Calculations on a CdCl$_2$(0001) [R$\bar{3}$m]/Ge$_2$Sb$_2$Te$_5$(0001) [P$\bar{3}$m1] junction with r2SCAN+rVV10 yield a work of separation (WoS) of 0.195 J/m^2, a minimum distance across the interface d$_{min}$ of 3.65 Å and an interface dipole potential step ΔV of -0.0213 eV.